Simulation summary

hexagonal wurtzite GaN(0001) slab between the N-terminated (111) surfaces of two TaN electrodes shorted together, 8 cation planes thick, rock-salt TaN strained to fit the film, abrupt single-domain model, planes counted from the interface that the polarization points away from
functional: r2SCAN+rVV10
remark: not checked against measurements; an electrode reconstructed
mean cation Bader charge in cation plane 1: 1.59 e
mean cation Bader charge in cation plane 2: 1.61 e
mean cation Bader charge in cation plane 3: 1.62 e
mean cation Bader charge in cation plane 4: 1.62 e
mean cation Bader charge in cation plane 5: 1.62 e
mean cation Bader charge in cation plane 6: 1.62 e

a shorted capacitor of polar (Pca21) Hf0.5Zr0.5O2 (001) between Mo(110) electrodes, 8 cation planes thick, ordered alloy, bcc Mo strained to fit the film, abrupt single-domain model, polarization counted from cubic fluorite, polarized from bottom to top, with one O vacancy between cation planes 4 and 5 from the bottom, on a site that is threefold in the bulk, one per 79 Å², neutral cell, planes counted from the interface that the polarization points away from
functional: r2SCAN+rVV10
remark: not checked against measurements
mean cation Bader charge in cation plane 1: 2.44 e
mean cation Bader charge in cation plane 2: 2.67 e
mean cation Bader charge in cation plane 3: 2.67 e
mean cation Bader charge in cation plane 4: 2.54 e
mean cation Bader charge in cation plane 5: 2.62 e
mean cation Bader charge in cation plane 6: 2.67 e

slab of Pca2_1 ZrO₂(111) in contact on both sides with the (111) surface of short-circuited copper electrodes, 6 cation planes thick, fcc Cu strained to fit the film, abrupt single-domain model, polarization counted from cubic fluorite, planes counted from the interface that the polarization points away from
functional: r2SCAN+rVV10
remark: not checked against measurements; the electrode is strained by up to 5.3%
mean cation Bader charge in cation plane 1: 2.63 e
mean cation Bader charge in cation plane 2: 2.69 e
mean cation Bader charge in cation plane 3: 2.69 e
mean cation Bader charge in cation plane 4: 2.69 e
mean cation Bader charge in cation plane 5: 2.69 e
mean cation Bader charge in cation plane 6: 2.57 e

tetragonal PbTiO₃(001) thin film (space group P4mm) with platinum (001) top and bottom electrodes shorted together, 17 cation planes thick, ending in PbO, fcc Pt strained to fit the film, abrupt single-domain model, with Ca in place of all the outermost cations at its top interface, polarized away from the top interface, planes counted from the interface that the polarization points away from
functional: r2SCAN+rVV10
remark: not checked against measurements
mean cation Bader charge in cation plane 1: 1.58 e
mean cation Bader charge in cation plane 2: 2.29 e
mean cation Bader charge in cation plane 3: 1.43 e
mean cation Bader charge in cation plane 4: 2.29 e
mean cation Bader charge in cation plane 5: 1.43 e
mean cation Bader charge in cation plane 6: 2.29 e